Ge2O8SiZr (Cmmm, no. 65) | SevenNet-l3i5 (machine-learned potential) | volume per atom: 10.2 A^3/atom
N3Ti2Zr (P-3m1, no. 164), (10-10) facet, film thickness 10.6 Å | PBEsol | mean nearest-neighbour distance: 2.041 Å | height difference between the highest and lowest nuclei in the film: 9.395 Å | separation of the closest pair of atoms: 1.931 Å
Y2ScAlO6 (R3) | PBEsol | heat of formation: -3.45 eV/atom
Mo3WSi8 (Immm), (010) surface, 11.8 Å film | PBE | surface energy γ: 2.35 J/m²
FeCoNi (P3m1), Zn substituting for Co, 11.1% Zn | PBEsol | D(E) averaged from about 0.4 eV below to about 0.4 eV above E_F: 1.166 states/eV per atom | spin polarization near the Fermi level: -46.06 % | total magnetization of the cell: 39.93 μB | highest spin magnetic moment among all atomic sites: 2.373 μB
rutile MoO2, (100) facet, film thickness 6.9 Å | PBEsol | surface energy γ: 1.31 J/m²
ordered NiSb0.5As0.5 (P-6m2, no. 187), (11-20) facet, film thickness 9.4 Å | r2SCAN | E_vac − E_F: 4.81 eV
γ-GaSe (R3m) | PBE+D3(BJ) | heat of formation: -0.56 eV/atom [experimental value: GaSe (phase not stated): formation enthalpy -38 kcal/mol (298 K)]